With r2SCAN, we obtain for the (110) facet of Ga2Ge2O7 (C2/m, no. 12) (terminated by 2 O over Ga, from the bulk band edges) an electron affinity of 5.31 eV.